First-principles data

When a (001) thin film of copper (Cu) (about 11 Å thick, with Co for the outermost Cu) is calculated with GGA-PBE, the work function is 4.82 eV.
When WTiC2 (11-20) [R-3m] (9.1 Å film) is calculated with GGA-PBEsol, the work function is 4.30 eV.
We ran DFT-LDA on a (11-20) film of BeZrB (about 8 Å thick (on the ordered crystal's own axes)) and found that its work function is 4.03 eV.
When a Sb(Se) center (next to 2 Pt and 1 Zr) in a sheet of ZrPt2Se3Te3 (16.7% Sb) is calculated with r²SCAN (remark: doubtful), the work function is 4.89 eV.
We ran GGA-PBE on Zr3WRu2Si3 (010) [Amm2] (5.9 Å film) and found that its work function is 3.91 eV.
When NbReSi (10-10) [P-62m] (11.9 Å film) is calculated with r²SCAN, the work function is 4.53 eV.
When an isolated sheet of SnGeH (with Br for the outermost H) is calculated with GGA-PBEsol, the work function is 5.67 eV.
We ran r²SCAN on the (11-20) surface plane of millerite (nickel(II) sulfide) (9.4 Å film) and found that its work function is 5.39 eV.